Calculated properties

Crystal, Symmetry, Case, Functional, Remark, Charge state with the lowest formation energy at every E_F in the gap [e]
wurtzite GaN, "P63mc, No. 186", Al on the Ga site paired with Sc on the Ga site, HSE06, shallow levels aren't counted, 0